Formula; Method; Interfacial work of separation [J m⁻²]; Shortest film–substrate distance [Å]; CPD [eV]
P6_3/mmc WB2(10-12) on P4/mmm PdHg(101); r2SCAN+rVV10; 2.68; 2.12; 0.05